Computed values

formula  space group  theory  elastic shear modulus [GPa]  Young's modulus of elasticity [GPa]  experiment
BaMg5Bi4  P-3m1  DFT (r2SCAN)  17  44  -
Y3NbO7  C2221  DFT (r2SCAN)  83  209  Y3NbO7 (Fm-3m): Young's modulus = 236 GPa
scheelite-type zirconium germanate  -  DFT (r2SCAN)  98  256  -
Cu3ScO6  Cmmm  DFT (r2SCAN)  80  211  -
EuAu4Si2  Cmmm  DFT (r2SCAN)  33  90  -
Ca2CdAs2  Cm  DFT (r2SCAN)  33  81  -
Ta2Te3  C2/m  r²SCAN+rVV10  26  65  -
ZrMoP  P-62m  DFT (r2SCAN)  121  304  -
graphite (carbon)  P63/mmc  r²SCAN+rVV10  121  291  shear modulus = 9.7 GPa (graphite, polycrystal, 298 K, isotropic graphite, extrapolated to zero porosity), Young's modulus = 1000 GPa (graphite, single crystal, whisker, tensile along whisker axis)
SrCa2O3  P-3m1  DFT (r2SCAN)  72  176  -
Sc3TaN4  Cmmm  DFT (r2SCAN)  187  449  -
W2N3  Cm  DFT (r2SCAN)  197  481  -
titanium monotelluride (TiTe)  P63/mmc  DFT (r2SCAN)  44  107  -
silver metasilicate (Ag2SiO3)  P212121  DFT (r2SCAN)  19  55  -
beta-NaFeO2-type zinc germanium nitride  -  DFT (r2SCAN)  104  262  -
Nb4Sn3  I-43d  DFT (r2SCAN)  65  170  -